Computed values

r2SCAN meta-GGA gives IrNiPtRu (P4mm) an ε′(633 nm) of -27 and an imaginary dielectric function ε_2(633 nm) of 36.
r2SCAN meta-GGA predicts that AgLaSi (P6₃/mmc) has an unscreened plasma frequency of 1.90 eV, a Fermi velocity v_F (rms) of 4.73 ×10⁵ m/s, a resistivity–mean free path product (ρλ) of 71.4 ×10⁻¹⁶ Ω m², a smallest principal plasma frequency of 0.97 eV, a largest principal plasma frequency of 2.22 eV and a resistivity–mean free path product along the best axis of 54.5 ×10⁻¹⁶ Ω m².
r2SCAN shifted to the HSE06 gap gives CuLiMg₂O₄ (C2/c) a refractive index n (λ → ∞) of 2.19, a clamped-ion dielectric permittivity ε(∞) of 4.81, a refractive index at 589 nm of 2.45, a double refraction at long wavelengths of 0.562, a birefringence at 589 nm of 0.711 and an absorption threshold for vertical transitions at α = 1 μm⁻¹ of 2.43 eV.
r2SCAN meta-GGA predicts that In6Ga3Sn (R32) has a number of electrons in occupied 5s states per In atom of 1.3, a mean energy of the filled indium 5s states measured from the Fermi level of -4.71 eV, a number of electrons in occupied 5p states per In atom of 1.6, a mean energy of the filled indium 5p states measured from the Fermi level of -3.79 eV, a number of electrons in occupied 4s states per Ga atom of 1.2 and a mean energy of the filled gallium 4s states measured from the Fermi level of -5.79 eV.